| Compound | Space group | Theory | Remark | net spin moment [μB/atom] |
|---|---|---|---|---|
| ZrFeCo | Imma, no. 74 | r2SCAN | - | 0.9 |
| ZrTi3N4 | R-3m, no. 166 | r2SCAN | - | 0.0 |
| Zr4Co2In5 | P2/m, no. 10 | r2SCAN | - | 0.0 |
| Ti6BeBi2 | P-62m | r2SCAN | the magnetic order is undecided | 0.0 |
| Ni5Ir | C2/m | r2SCAN | - | 0.8 |
| Sr2MnTeO6 | P2_1/c, no. 14 | r2SCAN+U | - | 0.0 |
| V4Mo3Al | R3m, no. 160 | r2SCAN | the magnetic order is undecided | 0.1 |
| Rb2Cu(SO4)2·6H2O | P2_1/c, no. 14 | r2SCAN+U+rVV10 | the magnetic order is undecided | 0.0 |
| Ga2Si2O7 | P2_1/c, no. 14 | r2SCANh | - | 0.0 |
| calcium selenate | Pnma, no. 62 | r2SCAN | - | 0.0 |
| YCu4Al | Cmmm | r2SCAN | - | 0.0 |
| LiAg4F5 | P3m1, no. 156 | r2SCAN | - | 0.0 |
| Y2OSe2 | C2/m, no. 12 | r2SCAN | - | 0.0 |
| hafnium diarsenide | Pnma, no. 62 | r2SCAN | - | 0.0 |
| Mg3Nb6O11 | P-3m1, no. 164 | HSE06 | - | 0.0 |
| Cs3NbCl8 | P63mc | r2SCAN+rVV10 | - | 0.0 |